Within r²SCAN ΔSCF on r²SCAN+rVV10 geometries, a surface Hf atom (bonded to 6 O, and to O of the adsorbate; 1.9 Å below the adsorbate-free surface's top heavy atom; one of 4 alike) beside intact adsorbed Cr(CO)6 on (-111)-oriented monoclinic HfO₂ after surface hydroxylation (2.3 × 10¹⁴ terminal and 2.3 × 10¹⁴ bridging OH groups/cm²) (θ = 0.76 nm⁻²) (remark: its lab check passed, but had no case like this; its calibration, in a metal, may not carry over; a bond of the surface opens; less sure, as electrons probably drifted into a level that the hole pulls down; less sure for a transition metal in a compound) is found to have an E_B(Hf 4f7/2) (adsorbate-free surface E_vac = 0, calibrated to one experimental line) of 21.41 eV.